According to r2SCAN+rVV10, C10H13BrO4S (P-1) has a field gradient Vzz (S) of -1.34 ×10²¹ V/m², a field gradient's asymmetry (S) of 0.96, a quadrupole coupling size (S) of 2.24 MHz, a highest NQR line (S) of 1.28 MHz, a field gradient Vzz (Br) of 76.5 ×10²¹ V/m² and a field gradient's asymmetry (Br) of 0.04.